Computed values

Calculations on trigonal CoPd2Cl6 in P-31m, no. 162 with r²SCAN+U yield a net magnetization of 0.00 μ_B/atom. With DFT-r2SCAN, we obtain for cubic Mn3FeCo8Si4 in Pm-3m, no. 221 a net magnetization of 1.31 μ_B/atom. Calculations on Li3F5 in P42/m with DFT-PBE yield a net magnetization of 0.00 μ_B/atom. Calculations on Na2Ga2Se3 in C2/m with DFT-r2SCAN yield a net magnetization of 0.00 μ_B/atom. Calculations on tetragonal ScPt4Si in P4/mmm, no. 123 with DFT-PBEsol yield a net magnetization of 0.00 μ_B/atom. Calculations on monoclinic Fe2V2O7 in C2/m, no. 12 with DFT-r2SCAN yield a net magnetization of 0.73 μ_B/atom. With r²SCAN+rVV10, we obtain for Ba2MoO5 in Pnma a net magnetization of 0.00 μ_B/atom. With DFT-r2SCAN, we obtain for tetragonal BaSrInTaO6 in I-4, no. 82 a net magnetization of 0.00 μ_B/atom. With r²SCAN+rVV10, we obtain for tetragonal Cd2HfF8 in I-42m, no. 121 a net magnetization of 0.00 μ_B/atom. With DFT-PBEsol, we obtain for monoclinic Cs4Au3F13 in C2, no. 5 a net magnetization of 0.00 μ_B/atom. With DFT-PBE, we obtain for orthorhombic LaLuO3 in Pnma, no. 62 a net magnetization of 0.00 μ_B/atom. Calculations on cubic AgCu3I4 in P-43m, no. 215 with r²SCAN+rVV10 yield a net magnetization of 0.00 μ_B/atom.